DFT results

We ran r2SCAN+rVV10 on the (100) surface of Y3AsS2 (space group Immm) (3.9 Å film) and found that its vacuum work function is 2.7 eV. When In2B4SbAs5 (space group Cm) is calculated with DFT (PBEsol), the E_f is 0.2 eV per atom. When the (100) surface of LaFeSi2 (space group Cmcm) (10.3 Å film) is calculated with MACE-MPA-0 (machine-learned potential), the γ_surf is 1.4 J m⁻². When a (110) slab of GaAlSb2 (gallium aluminum antimonide) (space group Pca2_1, orthorhombic) (10.6 Å thin film) is calculated with DFT (r2SCAN), the calculated electronic band gap is 0.4 eV. When a (100) slab of FeSbSe (space group P2_1/c, monoclinic) (11.3 Å thin film) is calculated with DFT (r2SCAN), the γ_surf is 1.0 J m⁻². We ran DFT (PBEsol) on Bi substituting for Hg in CdHgZn2Te4 (space group Cm) (1 in 4) and found that its substitutional energy is 1.3 eV. We ran r2SCAN+D3(BJ)-ATM on a (110) slab of Hf-Ag-Zn compound HfAg4Zn5 (space group P4/mmm, tetragonal) (6.5 Å thin film) and found that its calculated electronic band gap is 0.0 eV. We ran DFT (r2SCAN) on a (001) slab of SiGe (space group C2/m, monoclinic) (20.1-Å-thick slab passivated with hydrogen) (remark: doubtful: the cell's symmetry or starting geometry may have kept it from a lower structure) and found that its ionisation energy is 4.7 eV. We ran SG4 on neutral antisite Zn on the Y sublattice (Zn_Y) in Y-Au-Zn compound Y2AuZn7 (space group P-4m2, tetragonal) (supercell of 30 atoms) and found that its mean density of states in a window of roughly ±0.4 eV centred on E_F is 0.488 states/eV per atom. When Sb substituting for Ge in Li2MgGeS4 (space group I-4) (1 in 5) is calculated with DFT (r2SCAN), the length of lattice vector a is 5.640 angstrom, the c-axis length is 10.72 angstrom, the average distance from the dopant site to its 4 nearest neighbors is 2.493 angstrom and the lattice volume change on a per-atom basis is 1.898 %. We ran BEEF-vdW on a (100) slab of TaB2 (tantalum boride) (space group I4_1/amd, tetragonal) (7.9 Å thin film) and found that its mean density of states in a window of roughly ±0.2 eV centred on E_F is 0.265 states/eV per atom. We ran hybrid DFT (HSE06) on a (010) slab of Ga4NP2As (space group Cm, monoclinic) (9.3 Å thin film) and found that its calculated min. direct gap is 1.914 eV.